PbSi2CGe2 (space group No. 156), +2% biaxial strain in the (11-20) plane by HSE06 hybrid DFT => cell volume per atom 20.9 A^3/atom